DFT results

CuNCO (space group Cm) (+1.2% strain applied along the [010] axis) was studied in r²SCAN, where its volume equals 13.3 Å³/atom.

Cs$_2$AuP (space group Cmcm) was studied in r²SCAN, where its computed E$_g$^dir equals 1.084 eV.

Within GGA-PBEsol, Mg$_2$AlBiO$_6$ (space group R3) is found to have an enthalpy of formation of -2.22 eV/atom.

Y$_2$Ga$_2$Se (space group R$\bar{3}$m) ((0001)-plane biaxial strain: +3%) was studied in r²SCAN, where its density of states N(E) averaged over approximately E$_F$ ± 0.2 eV equals 0.234 states/eV per atom, its ΔE vs. the undeformed cell equals 21.46 meV per atom and its half-trace of the in-plane stress tensor (compression negative) equals 4.942 GPa.

Co$_3$Ge$_2$S$_2$ (space group R$\bar{3}$m) (+4.5% shear deformation between [0001] and [1$\bar{1}$00]) was studied in AM05, where its total magnetic moment per atom equals 0.00 μ_B/atom.

Within MS-PBEl, RhCu2Al4 (space group Cmmm) (remark: doubtful: it includes the strain energy of another functional's geometry) is found to have an enthalpy of formation of -0.54 eV/atom.

tetragonal dimolybdenum boride (+0.5% strain applied along the [001] axis) was studied in r²SCAN, where its average lateral strain equals -0.151 %.

Within GGA-PBEsol, tetragonal indium monotelluride (space group I4/mcm) (+0.8% strain applied along the [001] axis) is found to have a reflectivity R(λ = 589 nm) of 53.74 %, a n at 589 nm of 5.253, an extinction coefficient κ (λ = 589 nm) of 2.516, a n at 193 nm of 0.872 and an extinction coefficient κ (λ = 193 nm) of 2.101.

AgTeO$_3$ (space group P2$_1$/m) was studied in HSE, where its computed E$_g$ equals 2.48 eV.

Within PET-OMat-S (machine-learned potential), MoCr$_2$C (space group Cmcm) is found to have an enthalpy of formation of -0.08 eV/atom.

Within r²SCAN, Ga$_2$Au$_2$Sn (space group P3m1) is found to have a unit cell dimension a of 4.184 Å, a unit-cell parameter c of 7.025 Å, a ρ of 10.16 g/cc and an avg. NN distance r$_{NN}$ of 2.674 Å.

Nb$_5$Fe (space group C2/m) (in the unit cell of Zr$_5$Fe) was studied in GGA-PBEsol, where its density of states N(E) averaged over approximately E$_F$ ± 0.2 eV equals 1.334 states/eV per atom, its electron spin polarization in an energy window around E$_F$ equals 7.58 % and its highest spin magnetic moment among all atomic sites equals 1.956 μB.